When the Si_{Ga}–Mn_{Ga} pair in wurtzite gallium nitride (charge +1, Cs symmetry, local vibrational mode: the 5th highest of 8, mostly of atoms other than the defect's Si, in a phonon gap) is calculated with DFT (r2SCAN), the normalized kinetic energy distribution (KED) weight in the mode for a neighboring N atom 1.75 Å away from the defect's Si is 0.53, the normalized kinetic energy distribution (KED) weight in the mode for a neighboring N atom 1.79 Å away from the defect's Si is 0.09, the kinetic energy distribution (KED) fraction for the more strongly contributing of 2 N atoms located 1.78 Å from the defect Si is 0.08, the kinetic energy distribution (KED) fraction for the more weakly contributing of 2 N atoms located 1.78 Å from the defect Si is 0.06, the kinetic energy distribution (KED) fraction for the Si atom in the defect is 0.05 and the fractional contribution to the mode kinetic energy from a Mn atom in the neighbourhood of the defect is 0.03.